formula; symmetry; system; method; remark; result
tetragonal GaBa; I4/mmm, No. 139; Va_Ga^0 defect, calculated in a cell of 64 atoms; r2SCAN; -; mean outward displacement of first-shell atoms from the defect site 0.017 Å
trigonal La3Sb2S; P-3m1, No. 164; Va_S^0 defect, 24 atoms per supercell, pure elements as reference; PET-OMAD-S (machine-learned potential); -; energy of formation 3.96 eV
AgCuHgSnTe4; I-4; Mg substituting for Cu, 1 in 5; r2SCAN; -; theoretical energy of the lowest unoccupied state relative to the highest occupied state 0.000 eV
tetragonal NiRu4Hf5(1 1 0); P4/mmm, No. 123; 6.8 Å thick film; PBEsol; doubtful; density of states N(E) averaged over approximately EF ± 0.2 eV 0.643 states/eV per atom